Simulation summary

| crystal | symmetry | system | functional | result |
|---|---|---|---|---|
| Hf3Pd4Bi2Sb2 | Fmm2 | vanadium atom occupying a Hf lattice site (site 2 of 2), 1-in-9 replacement | r2SCAN+D3(BJ)-ATM | net spin moment of the cell 1 μB; largest spin moment on one atom 1.995 μB |
| Hf2ZrIrAu2Al3 | Amm2 | Ti atom occupying a Zr lattice site (Ti(Zr)), 1-in-4 replacement | LDA | density of states within about 0.4 eV of the Fermi level 0.580 states/eV per atom |
| BiSbAs2 | R3m | - | r2SCAN+D3(BJ) | density of states within about 0.4 eV of the Fermi level 0.160 states/eV per atom |
| BaZnGa | Pnma | - | r2SCAN | density of states within about 0.4 eV of the Fermi level 0.643 states/eV per atom |
| NbVAs2Te2 | C2/c | - | PBEsol+DMFT | largest lasting moment of a d shell in the paramagnet 1.257 μB; largest instantaneous moment of a d shell 2.204 μB; mass enhancement of the quasiparticles 2.095 |
| Ge3SeTe2 | P3m1 | - | BEEF-vdW | electron effective mass 0.26 electron masses |
| FeRhS4 | P21/c | - | r2SCAN | formation energy -0.50 eV per atom |
| LaZrNi2Ge2 | P-3m1 | - | OFR2 | density of states within about 0.2 eV of the Fermi level 0.568 states/eV per atom |